DFT results

Formula & Symmetry & System & Method & Result \\
\hline
Sc$_{2}$AlGe & Fm-3m & wavelength: 250, thickness: 10 & PBEsol & metric chroma (C*) 4; flat-surface solar absorptance 35 %; daylight transmission through a film of thickness 10 nm 23 %; spectral bandwidth of optical hyperbolicity 0.00 eV \\
MgZnGa & P4/nmm & wavelength: 633, thickness: 10 & PBEsol & metric chroma (C*) 6; flat-surface solar absorptance 29 %; daylight transmission through a film of thickness 10 nm 7 %; spectral bandwidth of optical hyperbolicity 0.00 eV \\
MgPtSi & Pnma & wavelength: 633, thickness: 10 & PBE & metric chroma (C*) 6; flat-surface solar absorptance 35 %; luminous transmittance in daylight (10 nm film) 31 %; spectral bandwidth of optical hyperbolicity 0.00 eV; ΔR between polarizations at 633 nm 6 points \\
SrGaSn & P63/mmc & wavelength: 633, thickness: 10 & r²SCAN+rVV10 & metric chroma (C*) 1; flat-surface solar absorptance 47 %; luminous transmittance in daylight (10 nm film) 17 %; spectral bandwidth of optical hyperbolicity 0.00 eV; ΔR between polarizations at 633 nm 1 points \\
ScTiIr$_{5}$P$_{2}$ & P4/mmm & wavelength: 450, thickness: 10 & PBEsol & metric chroma (C*) 0.00; flat-surface solar absorptance 43 %; luminous transmittance in daylight (10 nm film) 10 %; spectral bandwidth of optical hyperbolicity 0.07 eV; ΔR between polarizations at 450 nm 3 points \\
Li$_{7}$F & R-3m & wavelength: 633, thickness: 10 & r²SCAN+rVV10 & metric chroma (C*) 13; flat-surface solar absorptance 8 %; luminous transmittance in daylight (10 nm film) 81 %; spectral bandwidth of optical hyperbolicity 0.00 eV; ΔR between polarizations at 633 nm 1 points \\
SrCu$_{2}$Ge & R-3m & wavelength: 633, thickness: 10 & PBEsol & metric chroma (C*) 18; flat-surface solar absorptance 42 %; daylight transmission through a film of thickness 10 nm 47 %; spectral bandwidth of optical hyperbolicity 0.00 eV \\
Y6Se5 & C2/m & wavelength: 633, thickness: 10 & PBEsol & metric chroma (C*) 17; flat-surface solar absorptance 40 %; luminous transmittance in daylight (10 nm film) 49 %; spectral bandwidth of optical hyperbolicity 0.00 eV; ΔR between polarizations at 633 nm 4 points; mean absorption cross section per unit volume of a small sphere in water at wavelengths from 400 to 700 nm 39.7 μm² per μm³ \\
Zr$_{2}$NbAu & P4$_{2}$/mmc & wavelength: 633, thickness: 10 & r²SCAN & metric chroma (C*) 3; flat-surface solar absorptance 32 %; luminous transmittance in daylight (10 nm film) 16 %; spectral bandwidth of optical hyperbolicity 0.00 eV; ΔR between polarizations at 633 nm 2 points; mean absorption cross section per unit volume of a small sphere in water at wavelengths from 400 to 700 nm 12.6 μm² per μm³ \\
IrGaGe & F-43m & wavelength: 800, thickness: 10 & PBEsol & metric chroma (C*) 6; flat-surface solar absorptance 32 %; luminous transmittance in daylight (10 nm film) 29 %; spectral bandwidth of optical hyperbolicity 0.00 eV; ΔR between polarizations at 800 nm 0 points \\
RhSi & Pm-3m & wavelength: 633, thickness: 10 & PBEsol & metric chroma (C*) 6; flat-surface solar absorptance 39 %; daylight transmission through a film of thickness 10 nm 38 %; spectral bandwidth of optical hyperbolicity 0.00 eV \\
SrNiP & P63/mmc & wavelength: 633, thickness: 10 & r²SCAN & metric chroma (C*) 22; flat-surface solar absorptance 47 %; daylight transmission through a film of thickness 10 nm 57 %; spectral bandwidth of optical hyperbolicity 0.89 eV \\
BaBeP & P-6m2 & wavelength: 800, thickness: 10 & PBEsol & metric chroma (C*) 15; flat-surface solar absorptance 60 %; luminous transmittance in daylight (10 nm film) 50 %; spectral bandwidth of optical hyperbolicity 0.13 eV; ΔR between polarizations at 800 nm 16 points \\
OsIrBeB$_{2}$ & P4/nmm & wavelength: 633, thickness: 10 & r²SCAN & metric chroma (C*) 4; flat-surface solar absorptance 48 %; luminous transmittance in daylight (10 nm film) 33 %; spectral bandwidth of optical hyperbolicity 0.49 eV; ΔR between polarizations at 633 nm 15 points \\
Lu$_{2}$SnC & P6$_{3}$/mmc & wavelength: 633, thickness: 10 & r²SCAN+rVV10 & metric chroma (C*) 6; flat-surface solar absorptance 47 %; luminous transmittance in daylight (10 nm film) 36 %; spectral bandwidth of optical hyperbolicity 0.61 eV; ΔR between polarizations at 633 nm 31 points \\
CrB-type HfAl & Cmcm & wavelength: 633, thickness: 10 & r²SCAN+rVV10 & metric chroma (C*) 2; flat-surface solar absorptance 46 %; luminous transmittance in daylight (10 nm film) 27 %; spectral bandwidth of optical hyperbolicity 0.00 eV; ΔR between polarizations at 633 nm 6 points \\
ZrI$_{3}$ & P6$_{3}$/mcm & - & r²SCAN+D4 & metric chroma (C*) 11; CIE 1976 lightness (L*) 48; a* (redness/greenness) 1; b* value -11; minimum plasma energy over polarizations 0.62 eV; negative of the ratio of the real to the imaginary part of the permittivity at 633 nm 0.00 \\
Ca$_{3}$Zn$_{2}$Ga$_{2}$ & Immm & wavelength: 633, thickness: 10 & r²SCAN+rVV10 & metric chroma (C*) 6; flat-surface solar absorptance 35 %; luminous transmittance in daylight (10 nm film) 32 %; spectral bandwidth of optical hyperbolicity 0.00 eV; ΔR between polarizations at 633 nm 6 points \\
Pd$_{4}$SiP & P4/mmm & wavelength: 532, thickness: 10 & PBEsol & metric chroma (C*) 17; flat-surface solar absorptance 35 %; luminous transmittance in daylight (10 nm film) 43 %; spectral bandwidth of optical hyperbolicity 0.00 eV; ΔR between polarizations at 532 nm 2 points \\
CaZrPt & F-43m & wavelength: 633, thickness: 10 & PBEsol & metric chroma (C*) 23; flat-surface solar absorptance 46 %; daylight transmission through a film of thickness 10 nm 43 %; spectral bandwidth of optical hyperbolicity 0.00 eV \\
CaCo$_{2}$Si$_{2}$ & I4/mmm & wavelength: 633, thickness: 10 & PBEsol & metric chroma (C*) 6; flat-surface solar absorptance 46 %; daylight transmission through a film of thickness 10 nm 36 %; spectral bandwidth of optical hyperbolicity 0.00 eV \\
HfMoSi & F-43m & wavelength: 633, thickness: 10 & PBE & metric chroma (C*) 8; flat-surface solar absorptance 37 %; daylight transmission through a film of thickness 10 nm 19 %; spectral bandwidth of optical hyperbolicity 0.00 eV \\
LaRh$_{3}$Ga$_{2}$ & P6/mmm & wavelength: 633, thickness: 10 & r²SCAN+rVV10 & metric chroma (C*) 16; flat-surface solar absorptance 37 %; luminous transmittance in daylight (10 nm film) 25 %; spectral bandwidth of optical hyperbolicity 0.00 eV; ΔR between polarizations at 633 nm 28 points \\
NaPdAg$_{6}$ & Fm-3m & wavelength: 633, thickness: 10 & r²SCAN & metric chroma (C*) 7; flat-surface solar absorptance 20 %; luminous transmittance in daylight (10 nm film) 46 %; spectral bandwidth of optical hyperbolicity 0.00 eV; ΔR between polarizations at 633 nm 0 points \\
ThSbTe$_{2}$ & Cmcm & wavelength: 800, thickness: 10 & PBEsol & metric chroma (C*) 4; flat-surface solar absorptance 47 %; luminous transmittance in daylight (10 nm film) 31 %; spectral bandwidth of optical hyperbolicity 0.98 eV; ΔR between polarizations at 800 nm 21 points \\
NiGeSe & F-43m & wavelength: 633, thickness: 10 & PBEsol & metric chroma (C*) 7; flat-surface solar absorptance 40 %; luminous transmittance in daylight (10 nm film) 17 %; spectral bandwidth of optical hyperbolicity 0.00 eV; ΔR between polarizations at 633 nm 0 points; mean absorption cross section per unit volume of a small sphere in water at wavelengths from 400 to 700 nm 9.2 μm² per μm³ \\
CsRh$_{2}$Ge$_{2}$ & I4/mmm & wavelength: 633, thickness: 10 & r²SCAN+rVV10 & metric chroma (C*) 3; flat-surface solar absorptance 59 %; luminous transmittance in daylight (10 nm film) 31 %; spectral bandwidth of optical hyperbolicity 0.07 eV; ΔR between polarizations at 633 nm 20 points \\
CaCd$_{3}$In$_{4}$ & P4/mmm & wavelength: 532, thickness: 10 & PBE & metric chroma (C*) 1; flat-surface solar absorptance 15 %; luminous transmittance in daylight (10 nm film) 20 %; spectral bandwidth of optical hyperbolicity 0.00 eV; ΔR between polarizations at 532 nm 6 points \\
Na$_{4}$AuCd & I422 & wavelength: 633, thickness: 10 & PBEsol & metric chroma (C*) 11; flat-surface solar absorptance 22 %; luminous transmittance in daylight (10 nm film) 64 %; spectral bandwidth of optical hyperbolicity 0.00 eV; ΔR between polarizations at 633 nm 20 points \\
Y$_{2}$PtAu & Fm-3m & wavelength: 633, thickness: 10 & PBEsol & metric chroma (C*) 8; flat-surface solar absorptance 40 %; daylight transmission through a film of thickness 10 nm 53 %; spectral bandwidth of optical hyperbolicity 0.00 eV \\
YNiBeSi & Cmcm & wavelength: 633, thickness: 10 & PBEsol & metric chroma (C*) 5; flat-surface solar absorptance 45 %; daylight transmission through a film of thickness 10 nm 25 %; spectral bandwidth of optical hyperbolicity 0.00 eV \\
KPd$_{2}$Cd$_{2}$ & I4/mmm & wavelength: 633, thickness: 10 & r²SCAN & metric chroma (C*) 10; flat-surface solar absorptance 36 %; luminous transmittance in daylight (10 nm film) 41 %; spectral bandwidth of optical hyperbolicity 0.00 eV; ΔR between polarizations at 633 nm 2 points \\